First-principles data

r²SCAN+U+rVV10 gives CoAl(BO3)2 (R-3, No. 148) a V/N of 7.8 Å³/atom.
r²SCAN gives Zr3Nb4Zn2 (I4/mmm) a V/N of 18.8 Å³/atom.
r²SCAN+rVV10 predicts that CsDyBi2Se5 (Pnma, No. 62) has a V/N of 31.5 Å³/atom.
r²SCAN+rVV10 predicts that LiCuAsP3 (P21, No. 4) has a V/N of 17.4 Å³/atom.
vdW-DF-cx gives ScSbO3 (R-3, No. 148) a V/N of 13.2 Å³/atom.
HSE06 predicts that Cs2Tl8Al10HfGe9O40 (P1, No. 1) has a V/N of 19.2 Å³/atom.
r²SCAN predicts that BaAgInTe2 (R3m, No. 160) has a V/N of 36.5 Å³/atom.
r²SCAN+rVV10 gives Cs2GeSbS4I (P21, No. 4) a V/N of 33.6 Å³/atom.